Simulation summary

Formula & System & Theory & Remark & Shortest bond from adsorbate Cl to surface W [Å] & Largest change in Si-Cl bond length on adsorption [Å] \\
\hline
Si(nPr)Cl3 adsorbed on bare W(110) & coverage 0.88 per nm², intact & r²SCAN+rVV10 & at best metastable, as a reacted form is lower in r2SCAN+rVV10 & 2.72 & 0.039 \\